DFT results

MoB-type WB (-4.5% uniaxial strain along [001]) was studied in r2SCAN, where its average Poisson strain equals 1.353 %. Within PBE, CdZn₄Se₅ (space group I4̄m2, no. 119) (-3% uniaxial strain along [001]) is found to have an average Poisson strain of 1.168 %.